First-principles data

When solid Ti(C9H27Si4)(NMe2)3 (C9H27Si4 has SMILES C[Si](C)(C)[Si-]([Si](C)(C)C)[Si](C)(C)C) (hypothetical molecular crystal, R3c, primitive cell containing 2 f.u., structure prototype: the Hf analog) is calculated with r2SCAN+rVV10//rev-vdW-DF2 (remark: the same calculation in rev-vdW-DF2 missed its lab check on differences between like compounds; melting and decomposition are ignored), the common logarithm of the equilibrium vapor pressure in Pa at 25 °C is -6.3, the common logarithm of the equilibrium vapor pressure in Pa at 150 °C is 0.7, the common logarithm of the equilibrium vapor pressure in Pa at 200 °C is 2.4, the common logarithm of the equilibrium vapor pressure in Pa at 250 °C is 3.8 and the T_sub at a vapor pressure of 1 Torr is 464 K.
When solid W(C5H8N2)(CO)5 (C5H8N2 has SMILES Cn1[c-][n+](C)cc1) (molecular crystal, space group Cc, 4 formula units per primitive cell, hypothetical packing copied from the Cr analogue) is calculated with rev-vdW-DF2 (remark: this method missed its lab check on differences between like compounds; melting and decomposition are ignored; this method overstates metal-organics' vapor pressures, on average over tenfold; this functional's sublimation energies depend on the pseudopotentials), the common logarithm of the equilibrium vapor pressure in Pa at 25 °C is -1.2, the common logarithm of the equilibrium vapor pressure in Pa at 50 °C is 0.3, the common logarithm of the equilibrium vapor pressure in Pa at 100 °C is 2.6, the common logarithm of the equilibrium vapor pressure in Pa at 150 °C is 4.4 and the T_sub at a vapor pressure of 1 Torr is 362 K.